Calculations on tetragonal Zr2PdH2(100) (I4/mmm) (4.7 Å film) with HSE06 yield a density of states within about 0.2 eV of the Fermi level of 0.445 states/eV per atom.